Calculated properties

At the r2SCAN+rVV10, for the best-conducting or the mean polarisation level, 1T-NbSe2 in P-3m1 shows a lowest plasmon resonance energy (max-conductivity or avg. polarization) of 20.72 eV. At the r2SCAN level, orthorhombic In2NiSr in Cmcm shows an imaginary part of the interband dielectric function averaged over 800–2500 nm of 31.2, a spectrally averaged (700–1350 nm) volume-normalised absorption of a small nanosphere in water of 7.4 μm² per μm³ and a spectrally averaged (400–700 nm) volume-normalised absorption of a small nanosphere in water of 18.3 μm² per μm³. At the HSE06 level, monoclinic CuPSe in Cc shows a calculated minimum direct band gap of 1.27 eV. According to optB86b-vdW, bismoclite (BiOCl) has a ΔEf of -1.5 eV atom⁻¹. Measurements on it find a formation enthalpy of -366.9 kJ/mol (298.15 K).